BaCdOS (P63mc) / GGA-PBEsol / theoretical smallest direct gap 1.918 eV
Cs2AcLaSeS3 (Pm) / HSE / theoretical smallest direct gap 3.300 eV
CdPbSSe (P3m1), cell parameters taken from CdHgSSe / HSE / theoretical smallest direct gap 1.809 eV
BaSr₂Ga₃Sn₃H₃ (R3) / HSE / theoretical smallest direct gap 1.065 eV
CsAu2RhCl6 (R-3), at 6 GPa / GGA-PBEsol / theoretical smallest direct gap 1.341 eV
Mg₄Zn₃O₇ (I4/mmm) / revPBE0 / theoretical smallest direct gap 5.310 eV
Sn₃S₄Se₂ (P3m1) / HISS / theoretical smallest direct gap 2.282 eV
1T-HfS2 (P-3m1), at 1 GPa / evGW0@r2SCAN / theoretical smallest direct gap 3.157 eV
YCuHfS4 (Imma), on the lattice of ScCuHfS4 / HSE / theoretical smallest direct gap 0.753 eV
Na₂Ca₂SbBi (P4mm) / PBEsol+D3(BJ) / theoretical smallest direct gap 1.155 eV
YSO (Cmce) / HSE / theoretical smallest direct gap 3.086 eV
Cs₂K₂Cd₄AsP₃ (Cm), under 2 GPa / BLYP+D3(BJ) / theoretical smallest direct gap 0.361 eV